First-principles data

Cu at the Ru(0001)/β-Si3N4(0001) coincidence interface, substituting on the most compressed Ru site, one solute atom per 1.58 nm², matched at 25:3 surface cells, rotated by 30°, Si3N4 strained by 2.6% and 2.6% by r²SCAN (remark: not checked against measurements; an idealized interface, with no sites tried inside the Si3N4) -> segregation energy relative to a substitutional site in bulk Ru (negative = favorable segregation) -0.34 eV
an adlayer of atomic C on Rh(211), 1.07 nm² cell by RPBE//rev-vdW-DF2 -> average formation energy per adsorbate at a coverage of 0.9 nm⁻², relative to gas-phase CH4 and H2 1.34 eV, average formation energy per adsorbate at a coverage of 3.7 nm⁻², relative to gas-phase CH4 and H2 1.57 eV
free-standing (011) slab of polar orthorhombic (Pca21) ZrO2 with 8 cation layers, polar axis c, with 1 HF taken up on each face per 38 Å² cell by r²SCAN+rVV10 (remark: not checked against measurements) -> bulk energy of the parent phase with respect to monoclinic P21/c bulk 34.8 meV per cation
a-SiO2 with a surface OH coverage of 4.1 per nm², reaction O-[C4H12NSi]* + MoF6 → O-MoF5* + [C4H12NSi]F at a full inhibitor layer of bis(dimethylamino)dimethylsilane (bound by SiMe2(NMe2)2 + H* → SiC4H12N* + C2H7N; 2.1 per nm²), less one molecule per cell,, 1.45 nm² cell, gas at 10 Pa by transition-state theory on rev-vdW-DF2//r²SCAN+rVV10 (remark: not checked against measurements; its electronic state is in doubt; one patch of a glass that a learned potential made; the reference layer relaxed to a lower form; the slab has a lower form; with estimated vibrations) -> decadic logarithm of the rate coefficient in s⁻¹ for reaction out of the adsorbed state at 400 °C -3.3
amorphous multicomponent oxide with In, Ga and Zn cations in a mole ratio of 1:1:2, O atom (bonded to 2 In and 1 Ga at 1.85 to 2.20 Å), defect-free, quenched sample 4 by HSE06 on r²SCAN geometries (remark: such values missed their lab check; a learned potential made the glass) -> ¹⁷O QCC (C_Q) 5.21 MHz
trimolybdenum silicide (Mo3Si) (space group Pm-3n) by PBEsol on rescaled r²SCAN geometries (remark: not checked against measurements) -> area-normalised bulk conductance in the ballistic limit ([010] direction, 300 K) 0.810 ×10¹⁵ S/m²
monoclinic hafnium dioxide (space group P2_1/c), interstitial Mo atom, charge +1, spin 1/2, about C1 symmetry, nucleus: O with 3 Hf at 2.12 to 2.21 Å and 1 Mo at 2.15 Å, 2.15 Å from the atom with the most spin by r²SCAN on HSE06 geometries (remark: in a test radical the isotropic part was over 25% off the all-electron value) -> ¹⁷O A_iso -1.70 MHz, ¹⁷O axial hyperfine parameter b with A∥ = a + 2b -3.34 MHz
amorphous In2O3, O atom (neighbours In at 2.07 Å (which has 5 O), In at 2.11 Å (5 O), In at 2.14 Å (6 O)), defect-free, quenched sample 3, 1 eV broadening, energy scale calibrated to ZnO's measured peak by r²SCAN with a full core hole (remark: not checked against measurements; a learned potential made the glass) -> peak absorption cross section at the oxygen K edge (1st peak out of 3) 0.86 Mb, σ_abs at O K-edge peak 2 of 3 0.69 Mb, O K-edge absorption cross section at the 3rd of 3 peaks 0.73 Mb
unimolecular decomposition of RuHCl(g) to RuH(g) and Cl(g) by CCSD(T)//ωB97X-D3(BJ) (remark: not checked against measurements; a ground state's spin is unsure) -> dissociation energy at 0 K 3.54 eV
substitutional H on the O site in the TiN(001)/m-ZrO2(010)/TiN(001) MIM stack, O-rich by 5.5 per nm², 2.0 Å from the electrode's outer plane at interface 1, at a site bonded to 1 Ti + 2 Zr, 9.2×10¹³ per cm² by HSE (remark: one site in one model; the defect moves or rebonds away from this site; includes another atom's leaving its site; includes a wider rearrangement of the stack; not checked against measurements) -> defect formation energy for electrons exchanged with the electrode Fermi level, with respect to H2 and O2 molecules 1.29 eV
unsupported 6-cation-layer Hf0.5Zr0.5O2 (001) slab cleaved from the tetragonal P42/nmc phase, indexed on a 3.6 × 3.6 × 5.2 Å cell, Hf and Zr in alternate planes, with 1 × (3 O replaced by 2 N) on each face per 26 Å² cell by r²SCAN+rVV10 (remark: not checked against measurements; the film left that phase as it relaxed, and what it became depends on the search) -> cation layer 1–2 spacing change vs. bulk (layer 1 at surface, avg. of both sides) -4.7 %, cation layer 2–3 spacing change vs. bulk (layer 1 at surface, avg. of both sides) 0.3 %, cation layer 3–4 spacing change vs. bulk (layer 1 at surface, avg. of both sides) 1.2 %
the Σ7 (41-50) twin boundary in WC-type WC by r²SCAN (remark: not checked against measurements) -> work of decohesion to relaxed, pristine free surfaces 5.20 J m-2, work of separation of the perfect crystal along the grain boundary planes 8.46 J m-2
gas-phase dissociative electron attachment e⁻ + In(NHMe)3 → In(NHMe)2 + NHMe⁻ by ωB97M-V//ωB97X-D3(BJ) (remark: not checked against measurements) -> reaction threshold energy from thermochemistry at 0 K 2.31 eV
nitrogen-on-oxygen substitutional defect in InGaZnO4 (amorphous, low density, 4.75 g/cm³), at an O site originally bonded to Zn at 1.95 Å, Zn at 2.00 Å, Zn at 2.05 Å, In at 2.06 Å by HISS (remark: a learned potential made the glass; not checked against measurements, and a related check on crystals missed; one site in one model) -> reaction energy E_r for occupying the vacant O site from ½N2 (charge state going from 0 to -1, electron chemical potential at the CBM, negative if downhill) 0.18 eV, reaction energy E_r for occupying the vacant O site from ½N2 (charge state going from +2 to -1, electron chemical potential at the CBM, negative if downhill) -0.81 eV
germanium (Ge), substitutional Ru dopant, neutral by r²SCAN -> Ru self-force constant (same in all directions) 17.0 eV/Å²
elementary step MoO(NH2)(OH)* → MoO2(NH2)* + H* on β-Mo2N(001) (Mo/N termination) by harmonic transition-state theory on r²SCAN+rVV10//rev-vdW-DF2 (remark: the same calculation in rev-vdW-DF2 missed its lab check on barriers) -> decadic logarithm of the forward rate coefficient in s⁻¹ at 200 °C 2.8, decadic logarithm of the forward rate coefficient in s⁻¹ at 300 °C 4.6, decadic logarithm of the forward rate coefficient in s⁻¹ at 400 °C 5.8, base-10 logarithm of the per-site reverse rate constant in s⁻¹ at 300 °C and unit coverages -1.4
gas-phase reaction WCl5(SMe) → WCl5 + SMe by r²SCAN-D4//PBE0-D3(BJ) (remark: not checked against measurements; spin-orbit coupling is treated only roughly) -> ΔH_diss(298 K) of the bond 159.4 kJ/mol
Cl on O's site in amorphous In-Ga-Zn oxide (In:Ga:Zn = 3:2:1), at an O site originally bonded to Ga at 1.84 Å, In at 2.08 Å, In at 2.11 Å by r²SCAN (remark: a learned potential made the glass; not checked against measurements; one site in one model; the ion has left its site, so it's more like an interstitial near a neutral vacancy; in a larger cell the conduction band may take its electrons) -> charge-state transition level (+1/-1) under the CBM -1.25 eV
rearranged form of amorphous Si3N4 with NH2 and NH, after replacing 2.6 NH2 per nm² by Br, reaction NH2(surface) + HBr(g) → Br(surface) + NH3(g), 1.16 nm² cell by HSE06//r²SCAN+rVV10 (remark: not checked against measurements; its edge-sharing tetrahedra may be unusually reactive; one patch of a glass that a learned potential made) -> coverage-averaged reaction energy, 0 → this coverage -0.32 eV, average reaction energy from 1.7 per nm² to this coverage -0.16 eV
HfO2:Sc (Pca2₁, 6.25% cation-site substitution, 1.56% of O sites vacant for charge balance), (001) film at 0% biaxial strain, one quasi-random Hf30Sc2O63 cell, single domain, axis 1 the long one and 3 along the polarization as counted from fluorite by r²SCAN (remark: not checked against measurements) -> C44 90 GPa, C55 86 GPa, C66 125 GPa
isolated system of one neutral scandium atom and one neutral iodine atom, lowest electronic state found, head-on collision, by centre-of-mass energy by scalar-relativistic PBE0 (remark: not checked against measurements) -> r_min(E = 1 eV) 1.987 Å, r_min(E = 3 eV) 1.903 Å, r_min(E = 10 eV) 1.722 Å, r_min(E = 30 eV) 1.477 Å, r_min(E = 100 eV) 1.157 Å, r_min(E = 300 eV) 0.871 Å
HfO2/Ge(001) stack, Hf atom (bonded to 6 O at 1.95 to 2.63 Å; 2.8 Å into the amorphous HfO2 from the interface) in a stack by HSE06 ΔSCF (remark: atoms' shifts narrowly missed their lab check; one small model of the interface; the frozen core made Hf's shifts 21% too large in test molecules) -> Hf 4f core-electron binding energy shift (ΔCEBE), with the a-HfO2 interior average set to zero -0.20 eV
a-SiCN:H (39 at.% H, Si36N22C28H54), one Cl2 molecule, at one cell's lowest site, centred 2.8 Å from the nearest atom of the undisturbed glass, closest contact Cl to N 2.21 Å by r²SCAN on r²SCAN+rVV10 geometries (remark: not checked against measurements; the glass is a bond-switching model; for the intact gas, which may also react with the glass; the gas is partly an ion, which semilocal DFT favours) -> E(host + dissolved gas) − E(host) − E(free gas) -0.56 eV
a proton bound to O at the 180° domain wall on (100) in tetragonal BaTiO3, with a and b clamped to SrTiO3, charge +1, defect at (0.5, 0, 0.5) of the non-polar parent's cell, one defect per 65 Å² of wall by PBEsol on r²SCAN+rVV10 geometries (remark: not checked against measurements; uncorrected for its images' field, which can attract the wall) -> binding energy of the defect to the domain wall, positive for attraction 0.013 eV, magnitude of ΔE between the domains on either side of the wall 0.000 eV
an extra Al atom in borophosphosilicate glass with three B and two P to 14 Si, charge +2, Fermi level at mid-gap, mean over cells' lowest sites by PBEsol on r²SCAN geometries (remark: not checked against measurements; the glass is a bond-switching model; an electronic state is unsure; charge or spin leaves the guest in some cells) -> incorporation energy with respect to bulk Al 1.29 eV, incorporation energy relative to an isolated Al atom -2.52 eV
silylation channel of the gas-phase NbF5 + SiH2Cl2 reaction leading to Nb(SiHCl2)F4 + HF by CCSD(T)//ωB97X-D3(BJ) (remark: not checked against measurements; its basis overbinds saddles with such heavy atoms, so the barrier is probably too low) -> singlet TS enthalpy relative to isolated reactants (T = 298 K) 170.1 kJ/mol
gaseous TiOF⁻, anion of: fluorooxotitanium by ωB97M-V//ωB97X-D3(BJ) (remark: a ground state's spin is unsure) -> spin multiplicity of the ground state 3
bond scission of adsorbed SiH2CH3 that gives SiHCH3* and H* on molybdenum (110) by rev-vdW-DF2 (remark: this method missed its lab check) -> E_TS − E_IS, with the adsorbed reactant as initial state 0.07 eV
fluorine incorporated in place of oxygen in an amorphous oxide of In, Ga and Zn in the atomic ratio 1:3:6, at an O site originally bonded to Zn at 1.97 Å, Zn at 1.97 Å, Zn at 1.98 Å, Zn at 2.07 Å, Fermi level at the conduction band minimum, against ½F2 and ½O2 by HSE06 (relaxed in HSE06) (remark: a learned potential made the glass; not checked against measurements; one site in one model; the ion has left its site, so it's more like an interstitial near a neutral vacancy) -> E_f (q = -1) 0.19 eV
aqueous cleavage of the Si-O bond of Si(OH)-O at a corner of the prism Si6O9, on the edge between its two triangles, whose other corners bear H (a cluster model of SiO2) by water (helped by H3PO4), 3 further explicit waters, etchant at 1 mol/L, associative path by LC-ωPBE-D3(BJ)/SMD//B3LYP-D4 (remark: this method missed its lab check) -> free energy of the product complex with respect to the isolated reactants at 25 °C 38.0 kJ/mol
gas-phase dissociative electron attachment e⁻ + GeHMe → GeMe⁻ + H by B2GP-PLYP-D3(BJ)//ωB97X-D3(BJ) (remark: not checked against measurements) -> reaction threshold energy from thermochemistry at 0 K 2.07 eV
reaction Mo((CH3)3CN)* → Mo(CH3C(CH2)(CH3)N)* + H* on Si-terminated tetragonal MoSi2(112) by harmonic transition-state theory on optB88-vdW//rev-vdW-DF2 (remark: the same calculation in rev-vdW-DF2 missed its lab check on barriers; the barrier may be too low, as DFT didn't follow the whole path) -> decadic logarithm of the forward rate coefficient in s⁻¹ at 200 °C 2.1, decadic logarithm of the forward rate coefficient in s⁻¹ at 300 °C 3.9, decadic logarithm of the forward rate coefficient in s⁻¹ at 400 °C 5.2, base-10 logarithm of the per-site reverse rate constant in s⁻¹ at 300 °C and unit coverages 2.8